Computed values

| compound | space group | theory | DOS within ~0.4 eV of EF [states/eV per atom] |
|---|---|---|---|
| AlFe₆Si₅ | Immm | MS-PBEl | 0.193 |